VCu6In (P4/mmm); LDA (remark: not the ground state); total magnetic moment per atom: 0.2 μB per atom
LuWO<sub>4</sub> (Cmmm), on the lattice of ScWO4; HSE06; density of electronic states g(E) within roughly 0.2 eV on either side of the Fermi level: 0.086 states/eV per atom
InPF<sub>6</sub> (R-3); DSH; computed energy band gap: 8.0 eV
Pt3Zn2Sn (P-3m1), on the lattice of Co3Zn2Sn; PBEsol; mean nearest-neighbour (NN) spacing: 2.476 Å; average distance from the Pt site to its first coordination shell: 2.668 Å
Ba<sub>2</sub>La<sub>2</sub>O<sub>5</sub> (P2<sub>1</sub>/c), -0.75% biaxial strain in the (001) plane; r2SCAN; V/N: 18 Å³/atom
TaPdAg (I4mm); PBEsol+DMFT; maximum long-time d-shell magnetic moment in the paramagnetic phase: 0.022 Bohr magnetons; largest instantaneous d-shell magnetic moment: 0.806 Bohr magnetons; ratio of the quasiparticle effective mass to the band mass: 1.008
Co<sub>4</sub>Ni<sub>3</sub>Cu (P2/m), -2% uniaxial strain along [010]; PBEsol+DMFT; maximum long-time d-shell magnetic moment in the paramagnetic phase: 0.994 Bohr magnetons; largest instantaneous d-shell magnetic moment: 1.652 Bohr magnetons; ratio of the quasiparticle effective mass to the band mass: 2.339
gamma-titanium aluminide (P4/mmm); r2SCAN; V/N: 16 Å³/atom